DFT results

Q: What does DFT-r2SCAN give for Ni<sub>2</sub>Au<sub>7</sub>P (nickel gold phosphide) [P6<sub>3</sub>/mmc]?
A: The bulk modulus is 146 GPa.

Q: What does DFT-r2SCAN give for Rh<sub>2</sub>VGe (rhodium vanadium germanide) [I4/mmm]?
A: The bulk modulus is 221 GPa.

Q: What does DFT-r2SCAN give for the Li-Gd-Zn-Al compound LiGd<sub>2</sub>ZnAl<sub>2</sub> [C2/m]?
A: The bulk modulus is 61 GPa.

Q: What does DFT-r2SCAN give for Hf3AlC2 MAX phase [P63/mmc]?
A: The bulk modulus is 165 GPa.

Task: estimate the DFT-r2SCAN result for the Gd-Ga compound GdGa [Cmcm].
Answer: bulk modulus 67 GPa

Task: estimate the DFT-r2SCAN result for the Gd-Au-Bi compound Gd<sub>3</sub>Au<sub>3</sub>Bi<sub>4</sub> [I-43d].
Answer: bulk modulus 75 GPa

Task: estimate the DFT-r2SCAN result for BaRuSbF [P4/nmm].
Answer: bulk modulus 65 GPa

Task: estimate the DFT-r2SCAN result for SrFe<sub>2</sub>OSe<sub>2</sub> [Pmmn].
Answer: bulk modulus 59 GPa

Task: estimate the DFT-PBE result for TbVB<sub>4</sub> (terbium vanadium boride) [Cmmm].
Answer: bulk modulus 208 GPa

Task: estimate the r2SCAN+rVV10 result for Dy<sub>2</sub>O<sub>2</sub>S [P-3m1].
Answer: bulk modulus 136 GPa

Q: What does r2SCAN+rVV10 give for Ba<sub>2</sub>PtTe (barium platinum telluride) [Fm-3m]?
A: The bulk modulus is 43 GPa.

Task: estimate the DFT-r2SCAN result for Ag2ZnSiS4 [Pc].
Answer: bulk modulus 67 GPa

Q: What does r2SCAN+rVV10 give for UB2O6 [C2/c]?
A: The bulk modulus is 54 GPa.

Task: estimate the r2SCAN+rVV10 result for the Sr-Rh-Pd-Zn compound Sr<sub>3</sub>Rh<sub>4</sub>Pd<sub>2</sub>Zn<sub>6</sub> [I4/mmm].
Answer: bulk modulus 88 GPa

Task: estimate the DFT-PBE result for YRuB<sub>3</sub> (yttrium ruthenium boride) [Cmcm] (without spin polarization).
Answer: bulk modulus 136 GPa

Task: estimate the DFT-r2SCAN result for GdRu2B2 [Fddd].
Answer: bulk modulus 189 GPa

Task: estimate the DFT-r2SCAN result for NiAs-type VP.
Answer: bulk modulus 123 GPa

Q: What does r2SCAN+rVV10 give for RbCo<sub>2</sub>O<sub>3</sub>(TeO<sub>3</sub>) [R3]?
A: The bulk modulus is 42 GPa.

Q: What does DFT-r2SCAN give for cubic BaF2 [Fm-3m]?
A: The bulk modulus is 61 GPa.
Measurements on it find a bulk modulus of 58.4 GPa (298 K, adiabatic, from single-crystal elastic constants, ultrasonic).

Task: estimate the r2SCAN+rVV10 result for HgPd<sub>2</sub>Se<sub>3</sub> (mercury palladium selenide) [P-3m1].
Answer: bulk modulus 67 GPa

Task: estimate the r2SCAN+rVV10 result for K1 O6 Ti2 V1 [P-1].
Answer: bulk modulus 73 GPa

Q: What does DFT-PBE give for VBeC [P4/nmm]?
A: The bulk modulus is 253 GPa.

Task: estimate the DFT-r2SCAN result for the Cs-K-Tl-Ga compound CsKTlGa<sub>2</sub> [I4/mmm].
Answer: bulk modulus 18 GPa

Q: What does r2SCAN+rVV10 give for Li<sub>2</sub>CrO<sub>2</sub> (lithium chromium oxide) [Immm]?
A: The bulk modulus is 101 GPa.

Task: estimate the DFT-r2SCAN result for GdZrSb (gadolinium zirconium antimonide) [I4/mmm].
Answer: bulk modulus 79 GPa

Q: What does r2SCAN+rVV10 give for BiSb<sub>2</sub>O<sub>4</sub>Cl [P4/mmm]?
A: The bulk modulus is 85 GPa.

Q: What does DFT-r2SCAN give for TaV<sub>2</sub>C<sub>2</sub> (tantalum vanadium carbide) [P6<sub>3</sub>/mmc] (without spin polarization)?
A: The bulk modulus is 251 GPa.

Task: estimate the DFT-r2SCAN result for KBaTa<sub>2</sub>O<sub>6</sub> (potassium barium tantalum oxide) [Fm-3m].
Answer: bulk modulus 203 GPa

Q: What does DFT-PBE give for C15 GdPt<sub>2</sub>?
A: The bulk modulus is 158 GPa.

Task: estimate the DFT-r2SCAN result for Ti2Cd5Al2B2 [P-6m2].
Answer: bulk modulus 76 GPa

Q: What does DFT-r2SCAN give for the Li-Ta-Ir compound LiTaIr<sub>2</sub> [Fm-3m]?
A: The bulk modulus is 243 GPa.

Q: What does DFT-PBE give for the Hf-Os compound HfOs [Pm-3m]?
A: The bulk modulus is 223 GPa.